DFT results

Within DFT-HSE06, MgNH (11-20) [P6/m] (terminated by 2 H, with MgNH beneath, from the bulk band edges) is found to have an electron affinity of 2.0 eV.
Within DFT-r2SCAN, AgBSe2 (101) [I-42d] (Ag-terminated, with Se beneath, from the bulk band edges) is found to have an electron affinity of 2.8 eV.